Formula & Space group & Case & Functional & Remark & Onset of strong absorption (10 per μm) [eV] & Reflectance at 589 nm [%] & Refractive index at 589 nm & Extinction coefficient at 589 nm & Refractive index at 193 nm & Extinction coefficient at 193 nm \\
\hline
Bi$_6$O$_8$S & No. 148 & - & evGW0@r²SCAN & - & 3.522 & 19.90 & 2.611 & 0.000 & 2.114 & 1.666 \\
YLuMg2P2O2 & P2/m & - & DFT-PBEsol & - & 3.254 & 26.04 & 3.084 & 0.007 & 1.359 & 1.980 \\
Ag$_2$CaS$_2$ & No. 164 & under 20 GPa pressure & DFT (LDA) & - & 2.869 & 27.65 & 3.191 & 0.279 & 2.006 & 1.676 \\
SnSr$_2$H$_8$ & No. 12 & - & DD-r²SCANH & - & 5.234 & 8.872 & 1.848 & 0.000 & 2.361 & 0.703 \\
FeSc$_3$O$_6$ & No. 36 & - & DFT-PBEsol & not the ground state & 2.793 & 21.20 & 2.707 & 0.009 & 2.521 & 1.203 \\
Cu$_2$MgCaAs$_2$ & No. 164 & - & DFT-r2SCAN & - & 1.423 & 44.38 & 4.520 & 1.426 & 1.651 & 2.057 \\
TiPbGeO$_5$ & No. 15 & under 16 GPa pressure & DFT-HSE06 & - & 3.656 & 16.08 & 2.339 & 0.000 & 2.245 & 0.839 \\
Ge$_2$TeS$_3$ & No. 5 & +1% axial strain along [010] at fixed cross-section & DFT-PBEsol & - & 2.041 & 33.70 & 3.665 & 0.589 & 1.938 & 1.915 \\